Simulation summary

With rev-vdW-DF2, we obtain for the band of the bend of OH bonded to Si (mixed with the Si-O stretch of OH bonded to Si; motion of the slab's own bonds; one mode per cell) at the reacting site before the step O-H* + Si(nPr)Cl3 → O-Si(nPr)Cl2* + HCl on (101) surface of α-cristobalite SiO2 with 4.9 Q³ silanols/nm² (supercell cross-section 1.6 nm²) (remark: not checked against measurements) an infrared intensity (per cell, field normal to the surface) of 11 km/mol.